{"formula": "oxygen vacancy with added chlorine near the interface between Si4O5N2 and (001) silicon", "case": "a-Si4O5N2 side of interface 1, d = 0.3 Å", "xc": "HISS", "remark": "one site in one model; not checked against measurements", "chlorine binding energy referenced to the free atom for a Fermi level at the silicon valence band edge (positive when bound) [eV]": 2.68}
{"formula": "bare (0001)-oriented slab of hexagonal La2O3", "case": "surface O atom (bonded to N of the adsorbate; 2.7 Å above the adsorbate-free surface's top heavy atom) beside reacted NF3 (split into NO (with O from the slab, on La and O) and 3 × F (on La)), adsorbed at an areal density of 0.83/nm²", "xc": "HSE06 ΔSCF on r2SCAN+rVV10 geometries", "remark": "its lab check passed, but had no case like this; the substrate's O line converged slowly; other products may be lower; a little less sure, as it converged slowly", "O 1s BE shift from the substrate signal [eV]": 4.72}
{"formula": "interstitially incorporated Y in amorphous La2O3", "case": "q = +3, E_F = E_g/2 above the VBM, average of the lowest-energy sites of all cells", "xc": "r2SCAN meta-GGA", "remark": "not checked against measurements; a learned potential made the glass; the glass settled further in some cells", "E_sol vs. bulk Y [eV]": -6.71, "insertion energy relative to an isolated Y atom [eV]": -10.82}
{"formula": "amorphous gallium-zinc oxide (5:1 Ga:Zn)", "case": "O atom (bonded to 2 Ga and 1 Zn; 3.26 Å from the defect) at interstitial H (charge +1; as a hydroxyl; nearest metals Ga at 2.4 Å, Ga at 2.4 Å, Ga at 2.8 Å, Ga at 3.0 Å and Ga at 3.1 Å)", "xc": "r2SCAN meta-GGA", "remark": "not checked against measurements; a learned potential made the glass; without the cell's charged background, about 0.2 eV higher per unit of positive charge; with the core hole its sign may differ", "O 1s binding energy shift without final-state effects, relative to the O average in the defect-free film [eV]": 0.29, "initial-state chemical shift of the O 1s XPS binding energy from the same atom's defect-free value [eV]": 0.03}
{"formula": "clean β-Si3N4(0001) slab", "case": "band of the N-C stretch of CH2 bonded to C and N (the 4th highest in wavenumber of 4 such; one mode per cell) at the reacting site after the step Hf(NEtMe)4 → Hf(NEtMe)3* + NEtMe*, in-plane cell area of 1.5 nm²", "xc": "r2SCAN+rVV10", "remark": "not checked against measurements; the product may have lower forms", "I_IR per cell (E ⊥ surface) [km/mol]": 3.4}
{"formula": "diamond (carbon)", "case": "substitutional tungsten impurity, charge +1, spin 1/2, about D2d symmetry, nucleus: C with 4 C at 1.50 to 1.56 Å, 2.61 Å from the atom with the most spin, mean of 8 alike", "xc": "HSE06 hybrid DFT", "¹³C isotropic hyperfine parameter a_iso [MHz]": 32.2, "dipolar ¹³C hyperfine coupling constant T (A∥ = a_iso + 2T) [MHz]": 2.43, "net unpaired spin inside the atomic Voronoi polyhedron [electrons]": 0.019, "site-projected net spin of s character (PAW sphere) [electrons]": 0.005, "local p-channel spin population (PAW-sphere projection) [electrons]": 0.010}
{"formula": "amorphous InGaZnO_x (In/Ga/Zn molar ratio 1/4/1)", "case": "O atom (bonded to 3 Ga and 1 Zn; 2.94 Å from the defect) at an O vacancy holding one H (charge +1; as H on metal; the missing O was bonded to 2 Ga; nearest metals Ga at 1.8 Å, Ga at 2.4 Å, Zn at 2.7 Å, Ga at 2.9 Å and Zn at 3.0 Å)", "xc": "LAK on r2SCAN geometries", "remark": "such values missed their lab check; a learned potential made the glass", "¹⁷O quadrupole coupling constant (C_Q) [MHz]": -2.76}
{"formula": "YAl3N4", "sg": "Cm", "case": "potassium-for-yttrium substitution, atomically ordered alloy, each species in equilibrium with its pure elemental phase", "xc": "rev-vdW-DF2 with HSE06 band edges", "remark": "not checked against measurements", "formation energy with the Fermi level at midgap [eV]": 7.16, "most stable charge state with the Fermi level at midgap [e]": -2}
{"formula": "bilayer of PtSSe (S-Pt-Se from the bottom) on PtSSe (Se-Pt-S from the bottom) in AcB BaC stacking", "case": "sites labeled bottom to top, uppercase for anions and lowercase for cations", "xc": "rev-vdW-DF2", "remark": "not checked against measurements; sensitive to the choice of valence shells", "E_rel (reference: AcB CbA stacking) [meV per unit cell]": 84.82, "perpendicular distance between facing atomic planes of neighbouring layers [Å]": 3.573}
{"formula": "N adatom on acetylacetonate-covered Mo(110) (2.3 ligands nm⁻²)", "case": "1.75 nm² cell, acac: acetylacetonate", "xc": "optB88-vdW//rev-vdW-DF2", "remark": "the same calculation in rev-vdW-DF2 missed its lab check on clean surfaces; the layer has a lower arrangement that the search missed; the clean surface's cell may differ in width", "adsorption energy difference from the bare surface (positive if weaker) [eV]": 0.09}
{"formula": "reaction Rh(cod)(Cp)* + O* → Rh(cyclo[CCHCHCHCH])(cod)* + OH* on Rh(211) precovered with 7.9 O per nm²", "case": "1.78 nm² cell, cod: 1,5-cyclooctadiene", "xc": "RPBE//rev-vdW-DF2", "remark": "the layer rearranges into a higher form than its reference, and a lower one may exist; the clean surface's cell may differ in width", "TS energy shift, covered minus clean surface, gas-referenced [eV]": 2.81}
{"formula": "initially adsorbate-free Al(110) slab with Cl added at an areal density of 8.9 nm⁻²", "case": "recoil ejection of AlCl2 from the surface, recoil: 3.123 eV to whole AlCl2, direction: outward normal, Al-Cl bonds to surface: 2, depth of group's Al below highest atom: 1.66 Å, cell: 0.90 nm², temperature: 0 K, one trajectory", "xc": "r2SCAN molecular dynamics", "remark": "may be off, as the trajectory didn't conserve energy well", "change in potential energy ΔU at t = 22.67 fs [eV]": 0.42, "change in potential energy ΔU at t = 45.73 fs [eV]": 1.02, "change in potential energy ΔU at t = 80.79 fs [eV]": 1.05, "change in potential energy ΔU at t = 131.44 fs [eV]": 1.22, "change in potential energy ΔU at t = 174.29 fs [eV]": 1.34, "change in potential energy ΔU at t = 213.25 fs [eV]": 1.31}
{"formula": "amorphous InGaZnO_x (In/Ga/Zn molar ratio 10/1/1)", "case": "O atom (neighbours Ga at 1.91 Å (which has 4 O), In at 2.11 Å (5 O), In at 2.26 Å (6 O), In at 2.30 Å (6 O)), pristine structure from quench run 6", "xc": "r2SCAN meta-GGA", "remark": "not checked against measurements; a learned potential made the glass", "O 1s binding energy shift without final-state effects, relative to the O average in the defect-free film [eV]": 0.34}
{"formula": "monoclinic gallium sesquioxide", "case": "complex formed by a silicon-for-gallium substitution and a carbon-for-oxygen substitution, charge 0, at a 3-fold site of O and a 4-fold site of Ga, C1 symmetry, local vibrational mode: the 4th highest of 4", "xc": "r2SCAN meta-GGA", "remark": "its lab check passed, but had no case like this; may lie within the host's longitudinal optical band", "harmonic wavenumber [cm^-1]": 837, "harmonic frequency with the defect's ²⁸Si replaced by ³⁰Si [cm^-1]": 831, "vibrational frequency in the harmonic approximation with the defect's C labelled as ¹³C rather than ¹²C [cm^-1]": 837}
{"formula": "amorphous Ga-Zn oxide (Ga:Zn = 1:2)", "case": "O atom (bonded to 4 Zn; 3.21 Å from the defect) at an O vacancy (charge +2; the missing O was bonded to 1 Ga and 2 Zn; nearest metals Zn at 2.4 Å, Ga at 2.4 Å, Zn at 3.0 Å, Zn at 3.2 Å and Zn at 3.5 Å)", "xc": "HSE06 on r2SCAN geometries", "remark": "such values missed their lab check; a learned potential made the glass", "¹⁷O quadrupole coupling constant (C_Q) [MHz]": 2.92}
{"formula": "the gas-phase ion-pair formation e⁻ + MgPhCl → MgCl⁻ + Ph⁺ + e⁻", "xc": "CCSD(T)//ωB97X-D3(BJ)", "remark": "not checked against measurements", "reaction threshold energy from thermochemistry at 0 K [eV]": 9.82}
{"formula": "O vacancy in the vicinity of the a-InGaZnO4/a-SiO2 interface (model no. 2)", "case": "a-InGaZnO4 side of interface 2, d = 0.5 Å", "xc": "r2SCAN meta-GGA", "remark": "one site in one model; one charge is only metastable; the glass itself may hold the carrier; the defect moves or rebonds away from this site; a lower structure may be missing; the same calculation in HSE06 missed its lab check", "E(+2/0) − E_V, with E_V of amorphous InGaZnO4 [eV]": 1.93}
{"formula": "hydroxylated α-cristobalite SiO2(101) (single silanols, 4.9 OH/nm²)", "case": "band of the symmetric C-H stretch of CH3 bonded to C (one mode per cell) at the reacting site after the step O-H* + SiMe3(OEt) → O-SiMe2(OEt)* + CH4, in-plane cell area of 1.6 nm²", "xc": "DFT (PBEsol)", "remark": "such values missed their lab check in r2SCAN+rVV10; the product may have lower forms", "harmonic wavenumber [cm^-1]": 2960}
{"formula": "aluminium arsenide", "sg": "F-43m", "case": "As-core 30° Shockley partial with As on the Al site,, Burgers vector 1/6⟨112⟩, line along ⟨110⟩, glide plane (111), core structure: glide set, with its core atoms paired along the line, one defect per 16.1 Å of line", "xc": "r2SCAN meta-GGA", "remark": "this method missed its lab check in Si", "defect–dislocation binding energy at E_F = E_V + 0.69 eV, positive for attraction [eV]": 0.61, "defect–dislocation binding energy at E_F = E_V + 1.05 eV, positive for attraction [eV]": 0.85}
{"formula": "amorphous InGaZnO4", "case": "O atom (bonded to 2 In and 1 Ga; 3.47 Å from the defect) at an O vacancy (charge +2; the missing O was bonded to 3 In; nearest metals In at 2.1 Å, In at 2.2 Å, In at 2.4 Å, Ga at 3.2 Å and In at 3.3 Å)", "xc": "r2SCAN meta-GGA", "remark": "not checked against measurements; a learned potential made the glass; without the cell's charged background, about 0.2 eV higher per unit of positive charge; with the core hole its sign may differ", "O 1s binding energy shift without final-state effects, relative to the O average in the defect-free film [eV]": 0.18, "initial-state chemical shift of the O 1s XPS binding energy from the same atom's defect-free value [eV]": 0.19}
{"formula": "SiH3SiHSiH3 adsorbed on Ru/Si-terminated CsCl-type RuSi(110) precovered with 3.1 PF3 per nm²", "case": "in-plane cell area 0.97 nm²", "xc": "rev-vdW-DF2", "remark": "this method missed its lab check on clean surfaces; an adsorbate has partly split; an adsorbed state may be short-lived; a bond is so stretched that an adsorbate may be little more than its pieces", "adsorption energy difference from the bare surface (positive if weaker) [eV]": 1.13}
{"formula": "layered hexagonal GaN co-doped with 16.7 cat% Sr and 16.7 cat% Sn, held flat", "case": "stress-free, Ga32Sr8Sn8N48 SQS supercell, one configuration", "xc": "DFT (PBEsol)", "remark": "not checked against measurements", "a [Å]": 3.521, "c-axis length [Å]": 4.872}
{"formula": "Y2Si2O7 in the amorphous state", "case": "reaction Si-O + NH3 → Si-NH2 + H-O of one molecule with one Si-O bond, mean from a sample of 3 typical bonds", "xc": "rev-vdW-DF2 on r2SCAN+rVV10 geometries", "remark": "barely checked against measurements; a learned potential made the glass; probably about 0.2 eV too low, to judge by coupled cluster on molecules; the search is unsure in glasses with a metal; at some sites a higher saddle may lie on the way; at some sites it includes the molecule's move from another atom, where it may react more easily; at some sites the H passes by way of another atom", "ΔE‡ relative to the molecule's lowest minimum beside the bond [eV]": 0.94}
{"formula": "(111) face of bare silver", "case": "ordered monolayer of the thiol C11H24OS (R-SH → RS* + ½ H2, R = 11-hydroxyundecyl), 3.97 × 10¹⁴ molecules/cm², 2 per cell", "xc": "BEEF-vdW on rev-vdW-DF2 geometries", "remark": "not checked against measurements; without the metal adatoms that real thiolates bind", "ΔE_rxn per molecule (vs uncoated surface + gas, negative if favourable) [eV]": -0.99}